DFT results

Calculations on CH₃NC(CH₃)O* on Ru(101̄5) with optB88-vdW//rev-vdW-DF2 (remark: the same calculation in rev-vdW-DF2 missed its lab check) yield a formation energy with CH₄(g), NH₃(g), H₂O(g) and H₂(g) as reference species of 0.97 eV.